{"compound": "diamond cubic Si", "space_group": "Fd-3m", "system": "Au–Sb defect pair (Au(Si)–Sb(Si)), charge +1, spin 1/2, about Cs symmetry, nucleus: Sb with 3 Si at 2.53 to 2.54 Å and 1 Au at 2.61 Å, part of the defect, 4.08 Å from the atom with the most spin", "method": "PBEsol on HSE06 geometries", "remark": "the ground state is unsure; the isotropic part lacks core polarization; in a test radical the isotropic part was over 25% off the all-electron value", "isotropic part of the ¹²¹Sb hyperfine tensor [MHz]": -15.9, "axial hyperfine parameter b of ¹²¹Sb (A∥ = A_iso + 2b) [MHz]": 9.34}